Within r2SCAN meta-GGA, the (11-20) rhombohedral Mg2BiN surface (#166) (slab thickness = 4.9 Å) is found to have a ⟨dNN⟩ of 2.305 angstrom, a geometric slab thickness excluding atomic radii of 3.131 angstrom and a minimum atomic pair distance r_min of 1.986 angstrom. A C substitutional on N (C_N) (next to 3 In, 1 Sc and 2 Y) in monoclinic YScInN3 (#10) (on 1 of 12 sublattice sites) was studied in r2SCAN meta-GGA, where its substitution energy equals 3.6 eV. the (010) orthorhombic Ba5RhAu2 surface (#55) (slab thickness = 13.4 Å) was studied in HISS (remark: doubtful: the cells may differ in a second way, such as a distortion that only some of them made, so their differences needn't come from the stated change), where its vacuum work function equals 2.3 eV. Within r²SCAN+rVV10, Au substituting for Hg in HgCr2Se4 (I41/amd) (1 in 4) (remark: doubtful: it includes the strain energy of another functional's geometry) is found to have a substitution energy of 0.8 eV.